First-principles data

crystal	space group	system	method	remark	result
gaseous Ni(CO)2(PF3)	-	name: dicarbonyl(trifluorophosphine)nickel	binary-encounter-Bethe (BEB) theory on Hartree-Fock orbitals with an ωB97M-V threshold	not checked against measurements; its ionization threshold is unsure; Hartree-Fock's electronic state may differ from DFT's	electron-impact ionization rate constant (Maxwellian EEDF, Te = 2 eV) 1.7e-16 m³/s; electron-impact ionization rate constant (Maxwellian EEDF, Te = 3 eV) 1.3e-15 m³/s; electron-impact ionization rate constant (Maxwellian EEDF, Te = 5 eV) 8.9e-15 m³/s; electron-impact ionization rate constant (Maxwellian EEDF, Te = 10 eV) 5.7e-14 m³/s
gas-phase dissociative ionization e⁻ + borazine → H5B3N3 (SMILES [B]1NBNBN1) + H⁺ + 2 e⁻	-	-	B2GP-PLYP-D3(BJ)//ωB97X-D3(BJ)	not checked against measurements	thermochemical threshold Eth(0 K) 18.11 eV
Ta4N3	I4/mmm	ordered phase of the alloy	DFT (r2SCAN)	-	incompressibility 324 GPa
atomic bromine adsorbed as a layer on Mo(110)	-	slab area 1.12 × 10⁻¹⁴ cm² per cell	RPBE//rev-vdW-DF2	at best metastable in rev-vdW-DF2; a forced packing, past saturation	mean formation energy per adsorbate at 12.5 per nm², against Br2(g) -0.87 eV